Simulation summary

non-crystalline GeO2, one H2 molecule, at one cell's bottleneck, in a ring of 7 Ge and 7 O atoms, centred 2.31 Å from the nearest atom of the undisturbed glass, closest contact H to O 2.49 Å
functional: rev-vdW-DF2 on r2SCAN+rVV10 geometries
remark: not checked against measurements; a learned potential made the glass; one of the path's saddles is unconfirmed, so the barrier may be too low
energy barrier for permeation from the gas phase to the highest saddle point on the most favourable path through the glass: 0.19 eV
bottleneck energy of the easiest diffusion path through the glass, relative to the most stable site: 0.30 eV

SiO2 glass of ordinary density modelled by the bond-switching method, one Xe atom, at one cell's bottleneck, in a ring of 8 Si and 8 O atoms, centred 2.06 Å from the nearest atom of the undisturbed glass, closest contact Xe to O 2.81 Å
functional: PBE0-D3(BJ) on r2SCAN+rVV10 geometries
remark: not checked against measurements; the glass is a bond-switching model
energy barrier for permeation from the gas phase to the highest saddle point on the most favourable path through the glass: 2.44 eV
bottleneck energy of the easiest diffusion path through the glass, relative to the most stable site: 2.71 eV

amorphous Y2O3, one N2 molecule, at one cell's bottleneck, centred 1.82 Å from the nearest atom of the undisturbed glass, closest contact N to O 2.18 Å
functional: r2SCAN on r2SCAN+rVV10 geometries
remark: not checked against measurements; a learned potential made the glass; bonds of the glass change; the gas is partly an ion, which semilocal DFT favours; a lower path may be missing
energy barrier for permeation from the gas phase to the highest saddle point on the most favourable path through the glass: 3.59 eV
bottleneck energy of the easiest diffusion path through the glass, relative to the most stable site: 2.51 eV

non-crystalline GeS2, one N2 molecule, in the limiting constriction of one cell, whose centre lies 2.45 Å from the nearest atom of the undistorted network, shortest contact 3.10 Å for N···S
functional: rev-vdW-DF2 on r2SCAN+rVV10 geometries
remark: not checked against measurements; a learned potential made the glass; the top is approximate, as no saddle converged
energy barrier for permeation from the gas phase to the highest saddle point on the most favourable path through the glass: 0.53 eV
bottleneck energy of the easiest diffusion path through the glass, relative to the most stable site: 0.60 eV

amorphous HfAl2O5, one H2 molecule, at one cell's bottleneck, centred 1.61 Å from the nearest atom of the undisturbed glass, closest contact H to O 1.74 Å
functional: PBE0-D3(BJ) on r2SCAN+rVV10 geometries
remark: not checked against measurements; a learned potential made the glass; bonds of the glass change; for the intact gas, which may also react with the glass; one of the path's saddles is unconfirmed, so the barrier may be too low
energy barrier for permeation from the gas phase to the highest saddle point on the most favourable path through the glass: 2.10 eV
bottleneck energy of the easiest diffusion path through the glass, relative to the most stable site: 1.92 eV